{"formula": "TiCpNCl3 adsorbed on N/Ti-terminated TiN(100)", "xc": "r2SCAN+rVV10//rev-vdW-DF2", "remark": "the same calculation in rev-vdW-DF2 missed its lab check", "formation energy relative to Ti(s), CH4(g), HCl(g), NH3(g) and H2(g) [eV]": -1.50}
{"formula": "pair of neutral Sc and Ag atoms in vacuum", "case": "lowest-lying state found, unrestricted orbitals", "xc": "scalar-relativistic r2SCAN", "spin-squared expectation value ⟨S²⟩ at 0.25 Å": 0.00, "spin-squared expectation value ⟨S²⟩ at 0.3 Å": 0.00, "spin-squared expectation value ⟨S²⟩ at 0.35 Å": 0.00, "spin-squared expectation value ⟨S²⟩ at 0.4 Å": 0.00, "spin-squared expectation value ⟨S²⟩ at 0.45 Å": 0.00, "spin-squared expectation value ⟨S²⟩ at 0.5 Å": 2.01}
{"formula": "aqueous cleavage of the Si-Si bond of Si(OSiH3)(SiH3)(OH)-SiH3 (a cluster model of silicon with oxygen) by HF", "case": "3 added explicit waters, c(etchant) = 1 mol/L, along the associative path", "xc": "LC-ωPBE-D3(BJ)/SMD//B3LYP-D4", "remark": "this method missed its lab check", "relative Gibbs energy of the pre-reactive complex (25 °C, separated reactants as zero) [kJ/mol]": 18.6, "Gibbs free energy of the intermediate (adduct) relative to the separated reactants at 25 °C [kJ/mol]": 53.0, "Gibbs energy at 25 °C of the second activated complex (Si–Si bond scission and 3 hydrogen transfers) taking the separated reactants as zero [kJ/mol]": 90.5, "product-complex free energy at 25 °C, referenced to the free reactants [kJ/mol]": -102.4}
{"formula": "(Ca, Zr)-codoped w-AlN with Ca on 8.33% and Zr on 8.33% of cation sites", "case": "(0001) film, ε_xx = ε_yy = +1%, single SQS cell (Al40Ca4Zr4N48), single ferroelectric domain", "xc": "r²SCAN", "remark": "the same calculation in r2SCAN+rVV10 missed its lab check", "piezoelectric charge constant d33,f of a clamped film, perpendicular to the film plane [pm/V]": 7.19}
{"formula": "SiH2(NHtBu)2 adsorbed on fluorinated β-Ga2O3(010), with 2.9 terminal F and 8.7 bridging F per nm²", "case": "molecularly adsorbed at 0.49 per nm²", "xc": "r2SCAN+rVV10", "remark": "the surface is metastable, as it has a lower form; at best metastable, as a reacted form is lower in r2SCAN+rVV10; a bond of the surface opens", "sum of the net atomic Bader charges over the adsorbate [e]": 0.34, "ΔE_vac on adsorption [eV]": -0.79}
{"formula": "Ge", "case": "Bi–vacancy defect pair (Bi_Ge–v_Ge), N↑ − N↓ equivalent to 1 μB at q = -2 and 0 μB at q = -3", "xc": "DD-r2SCAN", "remark": "depends on the cell's size; such values missed their lab check", "E_em^vert (e⁻ capture, initial q = -2) [eV]": 0.11, "Franck-Condon photoionization energy for electron release from charge -3 [eV]": 0.18, "vertical transition energy for radiative hole capture, initial charge state -3 [eV]": 0.52, "vertical hole photoionization energy of the defect in charge state -2 [eV]": 0.60}
{"formula": "pair of neutral Tc and La atoms in vacuum", "case": "lowest-lying electronic state obtained", "xc": "scalar-relativistic r2SCAN", "energy of the highest occupied orbital at an internuclear distance of 0.8 Å [eV]": -2.54, "energy of the highest occupied orbital at an internuclear distance of 0.9 Å [eV]": -2.33, "energy of the highest occupied orbital at an internuclear distance of 1 Å [eV]": -3.06, "energy of the highest occupied orbital at an internuclear distance of 1.1 Å [eV]": -3.77, "energy of the highest occupied orbital at an internuclear distance of 1.2 Å [eV]": -5.26, "energy of the highest occupied orbital at an internuclear distance of 1.3 Å [eV]": -5.11}
{"formula": "IrF3⁺ formation from gas-phase IrF4 (e⁻ + IrF4 → IrF3⁺ + F + 2e⁻)", "xc": "ωB97M-V//ωB97X-D3(BJ)", "remark": "not checked against measurements; includes a large, rough spin-orbit shift; a ground state's spin is unsure", "thermochemical reaction threshold ΔE(0 K) [eV]": 14.60}
{"formula": "bare (110) face of RuAl", "case": "C atom (bonded to 3 H and Al; one of 2 alike) of intact adsorbed AlHMe2, areal coverage of 1.00 per square nanometer", "xc": "r2SCAN ΔSCF on r2SCAN+rVV10 geometries", "remark": "its lab check passed, but had no case like this; partly dissociated, with a bond stretched by over 18%; at best metastable, as a reacted form is lower", "BE(C 1s) relative to the Fermi edge with single-line experimental calibration [eV]": 282.56}
{"formula": "3C-SiC", "sg": "F-43m", "case": "substitutional vanadium on the C site, 1E20 defects/cm3 of charge +3, V shifted off its lattice site (interstitial-like, adjacent vacancy), phonon scattering by carriers not included", "xc": "PBEsol (partly with r2SCAN force constants) + T-matrix and Boltzmann transport", "remark": "the same calculation in r2SCAN missed its lab check on dopants that give free carriers; the defect's scattering is probably a little low; may not be converged in the phonon mesh", "lattice thermal conductivity reduction at 300 K [%]": 69, "defect-induced thermal resistivity at 300 K [m K/kW]": 4.5}
{"formula": "clean m-HfO2(-111)", "case": "O atom (in C5HF6O2; bonded to C, and to Hf of the surface; one of 2 alike) of reacted hexafluoroacetylacetone (enol) (split into C5HF6O2 (on Hf) and H (on O)), areal coverage of 0.76 per square nanometer", "xc": "HSE06 ΔSCF on r2SCAN+rVV10 geometries", "remark": "not checked against measurements; other products may be lower; less sure, as electrons probably drifted into a level that the hole pulls down", "core-level O 1s binding-energy shift (relative to O bonded to C in gaseous Hhfac) [eV]": -1.53}
{"formula": "AlN", "case": "v_Al-mediated Fe_Al diffusion, path: the lowest for long-range travel within one plane, charge -3", "xc": "r²SCAN", "remark": "not checked against measurements", "migration energy [eV]": 2.27}
{"formula": "TiC", "sg": "Fm-3m", "case": "neutral missing C atom", "xc": "PBEsol on r2SCAN geometries", "remark": "not checked against measurements", "formation energy referenced to diamond [eV]": 0.67}
{"formula": "BN", "sg": "F-43m", "case": "substitutional Si on the B site, net charge -1 e", "xc": "r²SCAN", "remark": "such values missed their lab check, which had only other elements", "initial-state contribution to the B 1s XPS binding-energy shift from the pristine crystal, averaged over 2 atoms 2.1 Å from the defect centre [eV]": -1.12, "initial-state shift in B 1s core-electron binding energy (ΔCEBE) from its perfect-crystal value, for a single atom 2.5 Å from the defect center [eV]": -0.39, "initial-state B 1s core-level binding energy shift relative to the pristine crystal, averaged over 4 atoms at 2.6 Å from the defect center (lower value of 2 inequivalent site types at that distance) [eV]": -0.38, "initial-state B 1s core-level binding energy shift relative to the pristine crystal, averaged over 2 atoms at 2.6 Å from the defect center (higher value of 2 inequivalent site types at that distance) [eV]": -0.20, "initial-state contribution to the B 1s XPS binding-energy shift from the pristine crystal, averaged over 2 atoms 2.7 Å from the defect centre [eV]": -0.17, "initial-state contribution to the B 1s XPS binding-energy shift from the pristine crystal, averaged over 2 atoms 4.4 Å from the defect centre [eV]": -0.89}
{"formula": "amorphous Ta2O5 with 4.7 OH per 100 Å² of surface", "case": "reaction O-H* + HfCl4 → O-HfCl3* + HCl at a full inhibitor layer of (dimethylamino)trimethylsilane (bound by SiMe3(NMe2) + H* → SiC3H9* + C2H7N; 3.9 per nm²), 1.27 nm² surface unit cell", "xc": "optB88-vdW//r2SCAN+rVV10", "remark": "not checked against measurements; a higher saddle may lie on the way; an unconfirmed saddle; one patch of a glass that a learned potential made; the slab has a lower form", "transition-state energy relative to the separated reactants [eV]": 2.52, "E_TS − E_IS, with the adsorbed state as initial state (IS) [eV]": 3.12, "TS energy on the inhibited surface relative to that on the uninhibited surface, each at its best site [eV]": 3.85}
{"formula": "amorphous oxide with a metal composition of In:Ga:Zn = 3:2:1", "case": "O atom (bonded to 2 In and 1 Zn; 3.77 Å from the defect) at interstitial H (charge +1; as a hydroxyl; nearest metals Ga at 2.4 Å, Ga at 2.7 Å, In at 2.8 Å, Ga at 3.1 Å and Ga at 3.4 Å)", "xc": "LAK on r2SCAN geometries", "remark": "such values missed their lab check; a learned potential made the glass", "NQCC C_Q for ¹⁷O [MHz]": 5.84}